Computed values

Within r2SCAN+U+rVV10 shifted to the HSE06 gap, ZnCoCl4 in C2221 is found to have an E$_{onset}$ (direct absorption, α = 1/μm) of 4.65 eV, a calculated absorption onset relative to the band gap of 0.16 eV, an E$_{onset}$ (direct absorption, α = 10/μm) of 4.82 eV, an absorption coefficient at 589 nm from direct transitions of 0.00 per μm and an ideal solar cell efficiency η (thickness L = 0.5 μm, direct absorption) of 0.0 %.